DFT results

At the HSE06@PBE level, an O substitutional on F (O_F) in magnesium fluoride (MgF2) [P3_121] (dopant: O, 16.7%) shows a theoretical HOMO-LUMO gap of 3.801 eV, a total spin moment per cell of 1 μB and a largest local magnetic moment (spin contribution) of 0.520 μB. At the vdW-DF-cx level, a (11-20)-oriented surface of copper indium oxide (CuInO2) [R3m] (d_slab = 3.5 Å) shows an E_surf of 0.9 J/m2.